DFT results

CsRbSnI6 [F-43m]
functional: BLYP
remark: doubtful: the cell and its end members may not have kept one structure
energy of mixing ΔE_mix (reference states: Cs2SnI6 and Rb2SnI6, both in space group Fm-3m): 0.654 meV per atom